DFT results

Within transition-state theory on r2SCAN+rVV10, the reaction [C2H2N3]* + HfCl4 → Cl* + [C2H2N3]HfCl3* at a full inhibitor layer of 1,2,4-triazole (bound by triazole + OH* → C2H2N3* + H2O; 4.2 per nm²) on a-HfO$_2$ slab with 6.7 surface OH per nm² (surface cell area 1.19 nm², p = 10 Pa) (remark: not checked against measurements; from a constrained structure, not a true saddle; one patch of a glass that a learned potential made; the product can fall back, so it assumes a further step that takes 1 s; with estimated vibrations) is found to have a log10 of net reaction events per site per second at 150 °C, disregarding competing reactions of 0.2, a log10 of net reaction events per site per second at 250 °C, disregarding competing reactions of -0.5 and a log10 of net reaction events per site per second at 350 °C, disregarding competing reactions of -2.5. The reaction PhPO3H2 → C6H6O3P* + H* (by O-H scission, opening one of the surface's Si-O bonds; PhPO3H2 = phenylphosphonic acid) on methyl-terminated amorphous SiO$_2$ with residual OH (2.8 Si-CH$_3$ and 1.4 OH per nm²), a model of SiOCH (surface cell area 1.45 nm², p = 10 Pa) was studied in transition-state theory on ωB97M-V//r2SCAN+rVV10 (remark: r2SCAN+rVV10 missed its lab check on sticking probabilities; a lower path may exist; one patch of a glass that a learned potential made; the product can fall back, so it assumes a further step that takes 1 s; the slab may have a lower form; with estimated vibrations), where its log10 of net reaction events per site per second at 150 °C, disregarding competing reactions equals -10.4, its log10 of net reaction events per site per second at 250 °C, disregarding competing reactions equals -10.3, its log10 of net reaction events per site per second at 350 °C, disregarding competing reactions equals -11.2 and its log10 of net reaction events per site per second at 450 °C, disregarding competing reactions equals -11.8.